First-principles data

Compound	Case	Functional	Remark	Result
adsorbate-free monoclinic WO3(001) surface	ordered monolayer of the sulfonic acid C6H6O3S (R-SO3H → RSO3* + H*, R = phenyl, H* on a surface anion), 1.84 × 10¹⁴ molecules/cm², 1 per cell	optB88-vdW on rev-vdW-DF2 geometries	not checked against measurements; protons moved, so the layer isn't quite the equation's product	energy change per molecule on reaction of the gas with the uncoated surface (negative if energy is released) -1.67 eV
pristine Mo(110)	ordered monolayer of the phosphonic acid C4H11O3P (R-PO(OH)2 → RPO3* + H2, R = butyl), 3.58 × 10¹⁴ molecules/cm², 1 per cell	BEEF-vdW on rev-vdW-DF2 geometries	not checked against measurements	energy change per molecule on reaction of the gas with the uncoated surface (negative if energy is released) -3.23 eV; WF of the uncoated surface 4.79 eV
pristine TiN(100)	ordered monolayer of the phosphonic acid C4H11O3P (R-PO(OH)2 → RPO3H* + ½ H2, R = butyl), 3.74 × 10¹⁴ molecules/cm², 1 per cell	rev-vdW-DF2	not checked against measurements	energy change per molecule on reaction of the gas with the uncoated surface (negative if energy is released) -3.29 eV; ΔE_rxn per unit area (vs uncoated surface + gas, negative if exothermic) -12.3 eV/nm²; WF of the uncoated surface 3.20 eV
pristine Co(0001)	ordered monolayer of the phosphonic acid C8H19O3P (R-PO(OH)2 → RPO3H* + ½ H2, R = octyl), 4.76 × 10¹⁴ molecules/cm², 1 per cell	optB88-vdW on rev-vdW-DF2 geometries	not checked against measurements	energy change per molecule on reaction of the gas with the uncoated surface (negative if energy is released) -2.69 eV
pristine W(110)	ordered monolayer of the carboxylic acid C13H26O2 (R-COOH → RCOO* + ½ H2, R = dodecyl), 3.54 × 10¹⁴ molecules/cm², 1 per cell	BEEF-vdW on rev-vdW-DF2 geometries	not checked against measurements; a carboxylate has bent over, and binds through its carbon too; a packing with broken molecules is lower, so the layer may not last	energy change per molecule on reaction of the gas with the uncoated surface (negative if energy is released) -2.48 eV
bare (0001) surface of α-Al2O3	ordered monolayer of the alcohol C10H5F17O (R-OH → RO* + H*, R = 1H,1H,2H,2H-perfluorodecyl, H* on a surface anion), 2.04 × 10¹⁴ molecules/cm², 2 per cell	optB88-vdW on rev-vdW-DF2 geometries	not checked against measurements; a surface atom has sunk, which raises the work function, and another form may be as low	energy change per molecule on reaction of the gas with the uncoated surface (negative if energy is released) -3.37 eV
bare Cu(111)	ordered monolayer of the phosphonic acid C8H19O3P (R-PO(OH)2 → RPO3H* + ½ H2, R = octyl), 5.21 molecules per nm², 2 per cell	rev-vdW-DF2	not checked against measurements	energy change per molecule on reaction of the gas with the uncoated surface (negative if energy is released) -1.87 eV; ΔE_rxn per unit area (vs uncoated surface + gas, negative if exothermic) -9.7 eV/nm²; WF of the uncoated surface 5.07 eV
adsorbate-free monoclinic ZrO2(-111) surface	ordered monolayer of the thiol C11H24S (R-SH → RS* + H*, R = undecyl, H* on a surface anion), 2.25 × 10¹⁴ molecules/cm², 1 per cell	BEEF-vdW on rev-vdW-DF2 geometries	not checked against measurements	energy change per molecule on reaction of the gas with the uncoated surface (negative if energy is released) -1.68 eV